First-principles data

- CH3OH* dissociation to CH3* + OH* on Rh(211) with 1.7 acac/nm² preadsorbed, 1.78 nm² cell, acac: acetylacetonate: RPBE//rev-vdW-DF2 (remark: the clean surface's cell may differ in width) change in apparent activation energy relative to the clean surface, both measured from the gas phase 0.03 eV
- reaction Ir(hfac)(CO)2* → Ir(CO)2* + hfac* on Ir(111) precovered with 6.2 CH3 per nm², 1.61 nm² cell, hfac: hexafluoroacetylacetonate: rev-vdW-DF2 (remark: this method missed its lab check on clean surfaces' barriers; the barrier may be too high, as the path starts above the reactants' lowest state; the clean surface's value is doubtful) change in apparent activation energy relative to the clean surface, both measured from the gas phase 2.31 eV
- CH3OH(a) → CH3O(a) + H(a) on Ru(10-15) precovered with 0.6 p-cymene/nm², 1.69 nm² cell, cymene: p-cymene: optB88-vdW//rev-vdW-DF2 (remark: the same calculation in rev-vdW-DF2 missed its lab check on clean surfaces' barriers; the search may have missed a lower arrangement of the layer; the clean surface's cell may differ in width) change in apparent activation energy relative to the clean surface, both measured from the gas phase 0.11 eV
- reaction Si2H6* → SiH3SiH2* + H* on Si-terminated C54-TiSi2(111) precovered with 3.9 (Cp) per nm², periodic surface cell of 1.82 square nanometres: r²SCAN+rVV10//rev-vdW-DF2 (remark: the same calculation in rev-vdW-DF2 missed its lab check on clean surfaces' barriers; the layer has a lower arrangement that the search missed; the saddle has no imaginary mode on a rigid slab; getting through the layer probably has a higher barrier; it binds differently on the clean surface; the clean surface's cell may differ in width) change in apparent activation energy relative to the clean surface, both measured from the gas phase 0.95 eV
- reaction MoCp2Cl2* → Mo(cyclo[CCHCHCHCH])CpCl2* + H* on Mo(110) precovered with 11.4 Si per nm², periodic surface cell of 1.75 square nanometres: RPBE//rev-vdW-DF2 (remark: the surface itself rearranges; it binds differently on the clean surface) change in apparent activation energy relative to the clean surface, both measured from the gas phase 1.67 eV